Within HSEsol, Cd15Zn16AlPTe31 (space group P1) is found to have a density of 5.76 g cm⁻³ and a formation energy ΔEcp relative to the most competing phases of 23 meV/atom. Within DFT (r2SCAN), the (110) surface of Al10Sr3Si2 (space group #12) is found to have a vacuum work function of 3.5 eV. A V_Se^0 center in α-germanium(II) selenide was studied in r2SCAN+rVV10, where its net moment change per monovacancy (ΔM_vac) equals 0.00 μB. Bi4Sr9Ba3Br12 (space group #5) was studied in hybrid DFT (HSE06), where its magnetic moment per atom equals 0.0 μB per atom. Within r2SCAN+rVV10, Y2La2CsTe5 (space group #166) is found to have a formation energy from the elements of -1.7 eV atom⁻¹. Within r2SCAN+rVV10, AlBPN (space group #160) is found to have a magnetic moment per atom of 0.0 μB per atom. Within HSE06+D3, Mg5TeSe3S (space group #8) is found to have a cell volume per atom of 20 Å^3/atom. Within DFT (LDA), LaPd6Sn (space group Fm-3m) is found to have a magnetic moment per atom of 0.0 μB per atom. Within DFT (r2SCAN), Mo8Zn7LiO32 (space group #5) is found to have a cell volume per atom of 11 Å^3/atom. The (0001) surface of InTi4S8 (space group R-3m) was studied in DFT (r2SCAN), where its surface formation energy equals 0.1 J/m2. Cd4Ca7Sb4Te5 (space group #164) was studied in r2SCAN+rVV10, where its formation energy from the elements equals -1.2 eV atom⁻¹. Within DFT (r2SCAN), the (103) surface of Hf3GaSi2 (space group Cmcm) is found to have a vacuum work function of 4.3 eV. Re2WBa2O12 (space group #2) was studied in DFT (r2SCAN), where its Wulff-averaged surface energy equals 0.19 J/m2, its Wulff area fraction of the main facet family equals 60 %, its equilibrium morphology flatness equals 3.06, its elongation of the equilibrium morphology equals 1.22, its sphericity Ψ of the equilibrium particle shape equals 0.71 and its formation energy E_f of 5 nm NPs equals -2.370 eV atom⁻¹. Pt2PdBa (space group #12) was studied in DFT (r2SCAN), where its cell volume per atom equals 22 Å^3/atom. Within hybrid DFT (HSE06), SrB6O10 (space group P21) is found to have a computed energy gap of 9.2 eV. Within DFT (r2SCAN), Rh4LaCsAs4 (space group #123) (remark: the magnetic order is undecided) is found to have a magnetic moment per atom of 0.0 μB per atom.